Simulation summary

Compound, Symmetry, System, Theory, Remark, Result
GdIr2Si2, I4/mmm, +1% biaxial strain in the (001) plane, HSE06, -, net magnetic moment 0.0 μB/atom
B2PAs, I-42d, -4.5% uniaxial strain along [110], r2SCAN+D3(BJ), -, volume 12 Å³/atom
Ag2Na3H5, C2/m, on the lattice of K2Na3H5, r²SCAN, without LO-TO splitting, highest zone-center phonon frequency 1274 cm-1
CsInS2, C2/c, -, r²SCAN, -, density 3.661 g/cm³; mean distance to the nearest neighbour 2.772 Å; lattice constant b 11.91 Å; lattice constant c 6.477 Å; β of the conventional cell 117.5 °; mean distance from Cs to its 6 nearest neighbours 3.694 Å